DFT results

crystal; space group; system; theory; average DOS within approximately ±0.4 eV of the Fermi level [states/eV per atom]
tetragonal BaNb7O9; P4/mmm; C at the O position (C_{O}) (site 3 of 4), C doping level: 5.56%; DFT-PBEsol; 0.266
CuAl3; P-3m1; Si substituting for Al (site 3 of 7), 8.33% Si; DFT (r2SCAN); 0.352
rhombohedral In4BiSb3S8; R-3m; -; DFT-PBEsol; 0.167
monoclinic Hf5Te8; C2/m; neutral Hf vacancy (V_{Hf}) (site 1 of 3), cell size N_atoms = 26; DFT (r2SCAN); 0.360
Heusler LiNi2Ge; Fm-3m; Au substituting for Ni, 1 in 16; DFT-PBEsol; 0.582
trigonal Sc2C; P-3m1; W at the Sc position (W_{Sc}), substituted fraction x = 1/18; MS1; 0.778
Ni5GaAs; P4/mmm; -; GAM; 0.466
triclinic Pt4NiCuAl9; P1; -; r2SCAN-L; 0.469